Calculated properties

DFT (r2SCAN) predicts that La2Mg3N4 (P2_1/m, no. 11) has a formation enthalpy of -1.09 eV/atom.

DFT (r2SCAN) gives TiAlB4 (Immm, no. 71) a formation enthalpy of -0.53 eV/atom.

r2SCAN+rVV10 predicts that Ni2BeAs2 (P63mc) (no spin) has a formation enthalpy of -0.28 eV/atom.

DFT (r2SCAN) predicts that V2RuAg (P4/nmm, no. 129) has a formation enthalpy of -0.09 eV/atom.

DFT (r2SCAN) predicts that Sm2MoMn3Ge4 (C222) has a formation enthalpy of -0.56 eV/atom.

DFT (r2SCAN) gives TaSbAs (C2/m, no. 12) a formation enthalpy of -0.32 eV/atom.

DFT (r2SCAN) predicts that Li5N (C2/c) has a formation enthalpy of -0.28 eV/atom.

DFT-PBEsol predicts that Sr3Ti2VN6 (P2_1/m, no. 11) has a formation enthalpy of -1.38 eV/atom.

HSE06+D3 gives Fe2PdS4 (P2_1/c, no. 14) a formation enthalpy of -0.52 eV/atom.

DFT (r2SCAN) gives Ti5Mn3C (P4/mmm) a formation enthalpy of -0.31 eV/atom.

DFT (r2SCAN) gives Co2TaO6 (P4_2/mnm, no. 136) a formation enthalpy of -1.87 eV/atom.

DFT (r2SCAN) gives LaSc3Si3 (P63/mmc) a formation enthalpy of -0.58 eV/atom.